Simulation summary

inverse spinel NiGa₂O₄ [Imma], transition: Néel
functional: HSE06 fit to orders
Curie-Weiss temperature from HSE06 energy mapping: -9 K

SrSbO₂Cl [Cmcm]
functional: r2SCAN+rVV10
minimum directional electron effective mass: 0.55 m_0
electron effective mass in the heaviest direction: 1.24 m_0
energy separation to the next conduction band at the CBM: 1.12 eV
minimum interband spacing to the next-higher band over near-edge electron states: 0.82 eV
absolute CBM offset between spin channels: 0.00 eV
lowest hole effective mass in any crystal direction: 1.08 m_0